- WSSe (Pm): r2SCAN+D3(BJ) unit-cell parameter a 5.595 Å, lattice parameter b 3.232 Å, unit-cell parameter c 12.79 Å
- ordered Ge0.5Si0.5O2 (#17): HSE06 unit-cell parameter a 5.033 Å, lattice parameter b 7.525 Å, unit-cell parameter c 4.993 Å
- GaPd2RhSc4 (#166), substitutional Cu impurity at the Pd site (Cu(Pd)), 1 in 8: r2SCAN unit-cell parameter a 4.645 Å, unit-cell parameter c 22.80 Å, average distance from the dopant site to its 14 nearest neighbors 3.024 Å, relative change in volume per atom -0.353 %
- InCu4Tb (#216), substitutional Zn impurity at the Cu site (Zn(Cu)), 1 in 16: PBEsol unit-cell parameter a 7.157 Å, average distance from the dopant site to its 6 nearest neighbors 2.532 Å, relative change in volume per atom 0.995 %
- HfCrCN (#123): PBEsol unit-cell parameter a 3.141 Å, unit-cell parameter c 4.274 Å
- Ni2In-type AlZr2: r2SCAN unit-cell parameter a 4.899 Å, unit-cell parameter c 5.937 Å, ρ 5.636 g/cm^3, ⟨d_NN⟩ 2.875 Å, average nearest-neighbor distance around Zr (CN = 11) 3.103 Å [expt.: a = 4.89 Å (NiAs type); AlZr2 (phase not stated): density 5.654 g/cm³ (X-ray density)]
- enargite-type Cu3SbS4, substitutional Zr impurity at the Cu site (Zr(Cu)) (site 2 of 2), 1 in 12: r2SCAN unit-cell parameter a 7.470 Å, lattice parameter b 6.549 Å, unit-cell parameter c 6.483 Å, average distance from the dopant site to its 4 nearest neighbors 2.474 Å, relative change in volume per atom 2.326 %
- Mo2Ta3 (#123): r2SCAN unit-cell parameter a 3.225 Å, unit-cell parameter c 16.26 Å
- ordered AgInSe0.5Te1.5 (#5), substitutional Sn impurity at the In site (Sn(In)), 1 in 8: r2SCAN unit-cell parameter a 14.15 Å, lattice parameter b 6.449 Å, unit-cell parameter c 6.427 Å, average distance from the dopant site to its 4 nearest neighbors 2.869 Å, relative change in volume per atom 0.800 %
- ordered In0.75Ga0.25P0.75As0.25 (#38), substitutional Ti impurity at the Ga site (Ti(Ga)), 1 in 4: r2SCAN unit-cell parameter a 4.156 Å, lattice parameter b 8.292 Å, unit-cell parameter c 11.67 Å, average distance from the dopant site to its 4 nearest neighbors 2.494 Å, relative change in volume per atom 0.664 %
- AlPt2Ti (#123): r2SCAN unit-cell parameter a 2.853 Å, unit-cell parameter c 7.255 Å
- AlIn4Mg3Ba2 (#115), substitutional Cd impurity at the In site (Cd(In)) (site 3 of 3), 1 in 16: r2SCAN unit-cell parameter a 4.804 Å, unit-cell parameter c 12.42 Å, average distance from the dopant site to its 5 nearest neighbors 2.876 Å, relative change in volume per atom -0.076 %
- NiPd3 (#139), substitutional Pt impurity at the Ni site (Pt(Ni)), 1 in 8: PBEsol unit-cell parameter a 3.804 Å, unit-cell parameter c 7.627 Å, average distance from the dopant site to its 12 nearest neighbors 2.724 Å, relative change in volume per atom 0.994 %
- Y6Sb2As3Te (P-1): PBEsol unit-cell parameter a 4.171 Å, lattice parameter b 8.425 Å, unit-cell parameter c 9.390 Å
- Pt12FeV3 (#123), substitutional Au impurity at the Pt site (Au(Pt)) (site 2 of 5), 4.17% Au: PBEsol unit-cell parameter a 3.871 Å, unit-cell parameter c 15.49 Å, average distance from the dopant site to its 12 nearest neighbors 2.759 Å, relative change in volume per atom 0.437 %
- MoZnO4, 2D slab: r2SCAN unit-cell parameter a 4.752 Å, lattice parameter b 4.820 Å, separation of the outermost nuclei along the surface normal 4.433 Å
- PdCs2Sb2 (#15), substitutional Ag impurity at the Pd site (Ag(Pd)), 1 in 6: r2SCAN unit-cell parameter a 7.690 Å, lattice parameter b 15.34 Å, unit-cell parameter c 6.808 Å, average distance from the dopant site to its 4 nearest neighbors 2.818 Å, relative change in volume per atom 0.214 %
- UB2O6, sheet: PBEsol unit-cell parameter a 4.205 Å, lattice parameter b 12.59 Å, separation of the outermost nuclei along the surface normal 3.529 Å
- ZrGeO4 (#15), substitutional Cu impurity at the Zr site (Cu(Zr)), 1 in 4: r2SCAN unit-cell parameter a 6.898 Å, lattice parameter b 10.71 Å, unit-cell parameter c 4.797 Å, average distance from the dopant site to its 8 nearest neighbors 2.249 Å, relative change in volume per atom -0.264 %
- TaLaSr2O6 (#14): HSE06 unit-cell parameter a 5.881 Å, lattice parameter b 6.058 Å, unit-cell parameter c 10.24 Å
- Cu2Sr5O8 (#139): r2SCAN unit-cell parameter a 8.068 Å, unit-cell parameter c 6.519 Å
- AgZrSc4 (#123): r2SCAN unit-cell parameter a 3.237 Å, unit-cell parameter c 13.21 Å, ρ 4.545 g/cm^3, ⟨d_NN⟩ 3.082 Å, shortest interatomic distance d_min 2.956 Å
- Hf4Co7Ge6 (Im-3m), In substituting for Hf, 1 in 8: r2SCAN unit-cell parameter a 7.791 Å, average distance from the dopant site to its 12 nearest neighbors 2.787 Å, relative change in volume per atom 0.441 %
- SnHgAg2Se2Te2 (#42), substitutional Ga impurity at the Sn site (Ga(Sn)), 1 in 4: r2SCAN unit-cell parameter a 8.568 Å, lattice parameter b 8.958 Å, unit-cell parameter c 12.71 Å, average distance from the dopant site to its 4 nearest neighbors 2.537 Å, relative change in volume per atom -1.831 %
- ordered Sn0.125Ge0.25Si0.625 (#1): r2SCAN unit-cell parameter a 10.54 Å, lattice parameter b 10.55 Å, unit-cell parameter c 11.27 Å
- ordered PbS0.5Te0.5 (#12): HSE06 unit-cell parameter a 4.401 Å, lattice parameter b 7.603 Å, unit-cell parameter c 7.679 Å, ρ 7.854 g/cm^3, ⟨d_NN⟩ 3.052 Å, shortest interatomic distance d_min 3.000 Å
- RhTi2 (#139), substitutional Cu impurity at the Ti site (Cu(Ti)), 1 in 18: r2SCAN unit-cell parameter a 3.037 Å, unit-cell parameter c 9.813 Å, average distance from the dopant site to its 14 nearest neighbors 2.886 Å, relative change in volume per atom -0.778 %
- chalcopyrite CuBSe2, substitutional S impurity at the Se site (S(Se)), 1 in 16: r2SCAN unit-cell parameter a 5.271 Å, unit-cell parameter c 9.622 Å, average distance from the dopant site to its 2 nearest neighbors 1.960 Å, relative change in volume per atom -1.124 %
- AlGa2N3 (#9): r2SCAN unit-cell parameter a 9.471 Å, lattice parameter b 5.469 Å, unit-cell parameter c 6.014 Å
- La2Cu3Al (P63/mmc): r2SCAN unit-cell parameter a 5.639 Å, unit-cell parameter c 8.444 Å, ρ 7.076 g/cm^3, ⟨d_NN⟩ 2.750 Å, shortest interatomic distance d_min 2.600 Å
- AlGa6As7 (#119), substitutional Hg impurity at the Ga site (Hg(Ga)) (site 3 of 3), 16.7% Hg: r2SCAN unit-cell parameter a 4.008 Å, unit-cell parameter c 40.84 Å, average distance from the dopant site to its 4 nearest neighbors 2.639 Å, relative change in volume per atom 2.896 %
- ThSrK2Se4 (#10): r2SCAN unit-cell parameter a 7.667 Å, lattice parameter b 4.421 Å, unit-cell parameter c 8.015 Å